DFT results

According to harmonic transition-state theory on optB88-vdW//rev-vdW-DF2, scission of surface-bound CCHCHCHCO into surface-bound CHCHCHC and CO on Rh(100) (remark: the same calculation in rev-vdW-DF2 missed its lab check on barriers) has a log10 k_f(200 °C) in s⁻¹ of 9.7, a log10 k_f(300 °C) in s⁻¹ of 10.4, a log10 k_f(400 °C) in s⁻¹ of 10.9 and a log10 of the site-normalized backward rate constant in s⁻¹ at unit coverages, 300 °C of 2.7.
According to RPBE on r²SCAN geometries, osmium impurity atoms dissolved in MoC [P-6m2] (rich limits from the elemental reference phases or the onset of spontaneous vacancy formation, neglecting secondary compound phases) (remark: not checked against measurements) has an activation energy for interstitial diffusion at equilibrium under Mo-rich conditions, referenced to the most stable site of 10.02 eV and an activation energy for interstitial diffusion at equilibrium under C-rich conditions, referenced to the most stable site of 10.39 eV.
At the r2SCAN level, the 12 In atoms in non-crystalline In-Zn oxide of metal composition In:Zn = 1:5 (pristine, quenched model 6) (remark: not checked against measurements; a learned potential made the glass) shows an initial-state In 1s core-level shift (CLS) from the mean binding energy of all In sites, averaged over the 5 with 5 O nearest neighbours of 0.10 eV and an initial-state In 1s core-level shift (CLS) from the mean binding energy of all In sites, averaged over the 6 with 6 O nearest neighbours of -0.14 eV.
At the HSE06 level, N on O's site next to a vacancy of Y in cubic Y2O3 [Ia-3] (charge +1, spin 1/2, on the Y site with 6 O at a mean 2.28 Å, about C1 symmetry, nucleus: N with 2 O at 1.36 Å and 2 Y at 2.87 to 2.94 Å, part of the defect and with the most spin) shows an a_iso(¹⁴N) of 43.2 MHz, a dipolar hyperfine coupling T of ¹⁴N (A∥ = A_iso + 2T) of 39.2 MHz, a ¹⁴N nuclear quadrupole coupling constant of 4.99 MHz, an EFG asymmetry parameter η of 0.31, a net spin within the atom's Voronoi cell of 0.650 electrons and a PAW-sphere s spin population of the atom of 0.023 electrons.
At the DD-PBE0 on HSE06 geometries level, Ge on Ga's site next to Zn on Ga's site in beta-Ga2O3 [C2/m] (charge +1, spin 1/2, on the Ga site with 4 O at a mean 1.84 Å and the Ga site with 4 O at a mean 1.84 Å, about C1 symmetry, nucleus: Ga with 4 O at 1.83 to 1.87 Å, 3.27 Å from the atom with the most spin) shows a ⁶⁹Ga quadrupolar coupling constant C_Q of 19.5 MHz and a net spin within the atom's Voronoi cell of -0.003 electrons.
According to HSE06 ΔSCF on r²SCAN+rVV10 geometries, a Hf atom (in C8H25HfN4; bonded to 4 N, and to 2 F of the surface) of reacted Hf(NMe2)4 (turned into C8H25HfN4 (with H from the slab, on F)) on GaN(10-10), with one F on each top Ga and one H on each top N (coverage 1.01 per nm²) (remark: its lab check passed, but had no case like this; its calibration, in a metal, may not carry over; other products may be lower; less sure for a transition metal in a compound) has a binding energy E_b of the hafnium 4f7/2 level with respect to the vacuum level of the surface without adsorbates (calibrated to one measured line) of 21.89 eV.
According to optB88-vdW//rev-vdW-DF2, the fragmentation Ta(CH3)(NH)Cl2(a) → Ta(NH)Cl2(a) + CH3(a) on (10-11)-oriented ε-TaN with nitrogen termination (remark: the same calculation in rev-vdW-DF2 missed its lab check; the barrier may be far too high, as the path may not begin at the reactant's lowest pose; DFT didn't follow the whole path) has an activation energy (E_a) relative to the adsorbed reactant state of 0.67 eV.
At the HSE06 on r²SCAN+rVV10 geometries level, a 4-layer GaSe slab in the AbbA/BccB/CbbC/BccB stacking order (stacking order: bottom → top, anions: uppercase) (remark: not checked against measurements) shows a valence band edge position E_V relative to E_vac above the slab (at 0.08 of the path from Γ to M) of -5.740 eV, a layer-resolved VBM weight (layer 1, numbered bottom to top) of 14 %, a layer-resolved VBM weight (layer 2, numbered bottom to top) of 36 %, a layer-resolved VBM weight (layer 3, numbered bottom to top) of 36 %, a layer-resolved VBM weight (layer 4, numbered bottom to top) of 14 % and a Γ-valley conduction band edge E_c relative to the vacuum level on the upper side of -3.607 eV.
At the PBEsol level, the band of the Si-O stretch of OH bonded to Hf and Si (one mode per cell) at the reacting site after the step O-Hf(OMe)3* → O-HfH(OMe)2* + H2C=O (earlier: Hf(OMe)4 monomer binds at O-H and loses OMe as MeOH) on OH-terminated α-cristobalite SiO2(101) with 4.9 single Si-OH groups per nm² (1.6 nm² per periodic cell) (remark: another conformer than in r2SCAN+rVV10; the product may have lower forms) shows an average interatomic distance in the bonds that stretch of 1.685 Å.
At the BEEF-vdW on rescaled rev-vdW-DF2 geometries level, interstitial oxygen just below the Al/Co-terminated (110) surface of CoAl (weakest-bound of 3 O_ads per cell (4.4 nm⁻²) taken to its lowest-energy O_sub site ≤ 2.15 Å deep, the rest remaining O_ads) (remark: the same calculation in rev-vdW-DF2 missed its lab check on pure metals) shows an energy relative to adsorbed O of 1.78 eV.
At the ωB97M-V//ωB97X-D3(BJ) level, gaseous WBr2F3 shows a multiplicity of the electronic ground state of 2.
At the HSE06 level, a single Mn atom adsorbed on a suspended 2H-WS2 monolayer (remark: not checked against measurements) shows a binding energy of the free neutral atom to the sheet (positive if bound) of 0.09 eV.
At the r²SCAN ΔSCF on r²SCAN+rVV10 geometries level, a Si atom (bonded to 2 Si and 2 Ti of the surface) of reacted SiCl2 (split into Si (on Si and Ti) and 2 × Cl (on Ti)) on bare C54-TiSi2(001) (coverage 0.64 per nm²) (remark: its lab check passed, but had no case like this; the thin slab distorts; the surface is metastable, as it has a lower form; other products may be lower) shows a Si 2p3/2 core-level binding energy (CLBE, Fermi-level reference, aligned to one measured peak) of 98.22 eV, a Si 2p3/2 core-level shift with respect to the substrate line of -0.75 eV, an initial-state term of ΔE_B(Si 2p3/2) relative to the substrate line of -0.72 eV and a relaxation contribution to the Si 2p3/2 chemical shift with respect to the substrate peak of -0.03 eV.
At the RPBE ΔSCF on r²SCAN+rVV10 geometries level, a Si atom (in C6H14NSi; bonded to N, and to 3 Pt of the surface) of reacted SiH3(NiPr2) (split into C6H14NSi (on Pt) and 3 × H (on Pt)) on bare Pt(111) slab (adsorbate coverage of 0.94 per nm²) (remark: not checked against measurements; other products may be lower) shows a ΔBE(Si 2p3/2) vs. Si bonded to 3 H and N in SiH3(NiPr2)(g) (adsorbate-free surface work function added) of -1.05 eV.
At the r²SCAN molecular dynamics level, the recoil ejection of OH from the surface of hydroxylated monoclinic HfO2(-111), with 2.3 terminal OH and 2.3 bridging OH per nm² (kick along the outward normal to the group OH as a whole, which has 2 O-Hf bonds to the surface and whose O lies 1.22 Å below the highest atom, 1.31 nm² cell at 0 K, one trajectory after a recoil of 8.009 eV) shows an OH center-of-mass kinetic energy along the surface normal at 64.92 fs of 1.03 eV.
According to HSE06, an O vacancy near the interface of nitrided SiO2 on 4H-SiC(11-20) (layer: amorphous SiO2, distance from interface 1: 5.3 Å, bonded atoms: 2 Si) (remark: one site in one model; one charge is only metastable; this method missed its lab check) has a defect level (+1/0) above E_V of a-SiO2 of 1.68 eV and a conduction band minimum of amorphous SiO2 minus the (+1/0) charge transition level of 5.79 eV.
At the ωB97X-D3(BJ) level, the gas-phase silylation reaction W(CH3)6 + Si2H6 → W(SiH3)(CH3)5 + SiH3CH3 shows a new W–Si bond length in the first product of 2.51 Å, a Mayer bond order of the new W-Si bond in the first product of 0.98, a q_Hirshfeld(W) in product 1 of 0.53 e, a length of the new silicon–carbon bond in the second reaction product of 1.87 Å, a Mayer bond order of the new Si-C bond in the second product of 1.10 and a q(Si) (Hirshfeld, second product) of 0.31 e.
According to r2SCAN, migration of the Br interstitial in Al3Ru2 [I4/mmm] (highest saddle on the diffusion path lying in the (001) plane, nearest neighbours of Br: 5 Al, 1 Ru, host Ru displaced from lattice positions) has a QTAIM atomic charge q(Br) of -1.24 e and a Br Bader volume of 18.8 Å3.
According to r²SCAN+rVV10, a lone Ag atom adsorbed on Al(111) with both in-plane lattice constants expanded by 1.5% has a distance to the closest Al atom at the energetically most favorable site of 2.57 Å, a height above the topmost atom of the clean surface at the most stable adsorption site of 1.92 Å, an atoms-in-molecules (AIM) charge at the lowest-energy site of -0.94 e, a magnitude of the adatom's Hirshfeld magnetic moment (spin only) at the lowest-energy site of 0.00 Bohr magnetons and an E_hcp − E_fcc of 0.022 eV.
According to RPBE//rev-vdW-DF2, CH3O adsorbate on Ru(0001) predosed with 1.3 cod per square nanometre (1.59 nm² cell, cod: 1,5-cyclooctadiene) (remark: the same calculation in rev-vdW-DF2 missed its lab check on clean surfaces; the clean surface's cell may differ in width) has an adsorption energy relative to that on the clean surface (positive = destabilized) of 0.21 eV.
At the RPBE on r²SCAN geometries level, Pd migration by the vacancy mechanism in Pd2Si [P-62m] (self-diffusion) (remark: not checked against measurements; activation energies built on it missed their lab check) shows a barrier to long-range 3D migration of 0.80 eV.
At the r²SCAN ΔSCF on r²SCAN+rVV10 geometries level, an I atom (bonded to Hf, and to Co and Si of the surface; one of 2 alike) of intact adsorbed HfI4 on (111)-oriented CoSi2 with a bare surface ending in the atomic planes Si, Co, Si (adsorbate coverage of 0.91 per nm²) (remark: not checked against measurements; at best metastable, as a reacted form is lower) shows an I 3d5/2 binding energy shift relative to I bonded to Hf in gas-phase HfI4 (work function of the adsorbate-free surface added) of -1.23 eV, an I 3d5/2 BE shift, initial-state part (adsorbate-free surface WF added, reference: I bonded to Hf in gas-phase HfI4) of 1.31 eV and an electronic relaxation part of the work-function-corrected iodine 3d5/2 XPS shift vs. I attached to Hf in HfI4 vapour (Φ of the adsorbate-free surface added) of -2.54 eV.
At the BEEF-vdW + harmonic transition-state theory on rescaled rev-vdW-DF2 geometries and vibrations level, inward diffusion of H at the ferromagnetic Ni(111) surface (H adlayer of 14.7 atoms nm⁻² (7 per cell), least tightly bound atom moving from its most stable site up to 2.15 Å deep into the most stable site between 2.15 and 4.3 Å deep, others staying on the surface, no tunneling) (remark: not checked against measurements) shows a rate constant at 200 °C expressed as log₁₀(k/s⁻¹) of 6.9, a rate constant at 300 °C expressed as log₁₀(k/s⁻¹) of 8.0 and a rate constant at 400 °C expressed as log₁₀(k/s⁻¹) of 8.7.
According to HSE06, Rh_{Ge} in cristobalite-like GeSe2 [I-42d] has an emission FWHM at 300 K for electron capture in charge state 0 of 0.31 eV.
According to rev-vdW-DF2 with HSE06 band edges, Ir_{Ti} in tetragonal TiBaO3 (each chemical potential set to the energy per atom of the pure element) (remark: the perfect host is probably unstable at 0 K; not checked against measurements) has a ΔH_f (E_F = E_VBM + E_g/2) of 7.64 eV and a lowest-formation-energy charge state at midgap of 0.00 e.
According to RPBE, an As dangling bond (back-bonds to one As, one Ga and one In) near Al2O3 on In0.5Ga0.5As(001) with an As-terminated surface (1.4 Å into the In0.5Ga0.5As from interface 2, the lower As-terminated (001) face of In0.5Ga0.5As against Al2O3, total charge 0, reaction: among the atoms of As-Cl + H2O, a step that breaks As-Cl, Al-O, Al-O and O-H and forms As-O, O-H, O-Al, Al-Cl and Al-O) (remark: one path at one site in one model; an end point may not be fully relaxed; not checked against measurements) has a final-state energy relative to the isolated neutral passivated site and gas-phase H2O of 1.48 eV.
At the r²SCAN+rVV10 level, the reaction I* + H* → HI(g) (recombinative desorption) at two top atoms that face each other across a trough (Si-I and Si-H) on H-terminated Si(110) except at the reaction site (in-plane supercell area 1.25 nm²) (remark: this method missed its lab check on barriers; no saddle was found) shows an activation energy barrier (E_a) of 3.17 eV.
At the optB86b-vdW on r²SCAN geometries level, Ca_{i} in WN [Pm-3m] (remark: not checked against measurements) shows an E_sol(Ca) vs. bulk Ca of 0.30 eV.
At the r2SCAN level, Be_{Ga} in GaInZnO4 [R3m] (ordered host, defect in charge state +1) shows an on-site force constant of Be along the softest direction of 9.6 eV/Å², a Be self-force constant in the principal direction of intermediate stiffness of 12.7 eV/Å² and an on-site spring constant k_max of beryllium in the direction of greatest stiffness of 15.4 eV/Å².
At the HSE06 on r²SCAN geometries level, an O atom (bonded to 2 Ga and 1 Zn; 2.82 Å from the defect) at interstitial H (charge -1; as H on metal; nearest metals Zn at 1.7 Å, Ga at 1.7 Å, Ga at 2.7 Å, Zn at 2.8 Å and Zn at 3.1 Å) in non-crystalline Ga-Zn oxide of metal composition Ga:Zn = 1:2 (remark: such values missed their lab check; a learned potential made the glass; usually not the lowest form at this charge) shows a C_Q(¹⁷O) of 3.32 MHz.
According to RPBE on r²SCAN geometries, Na diffusion via vacancies in AlOs [Pm-3m] (Os sublattice, paired with V_Os, rich limits at the elemental references or the onset of spontaneous vacancy formation, other compounds not considered) (remark: the same calculation in r2SCAN missed its lab check; an upper bound; diffusion in real samples may be far faster) has an activation energy of diffusion with equilibrium vacancies, Os-rich of 3.68 eV and an activation energy of diffusion with equilibrium vacancies, Al-rich of 2.95 eV.
At the rev-vdW-DF2 level, an atomic H adsorbate on the Si termination of Mo3Si(110) after preadsorption of Cl to an areal density of 8.9 atoms/nm² (slab cell with a surface area of 1.35 nm²) shows a Bader net charge Q_ads of -0.36 e, a work function change upon adsorption, ΔΦ of -0.08 eV and a highest harmonic vibrational frequency of the adsorbate of 1222 cm-1.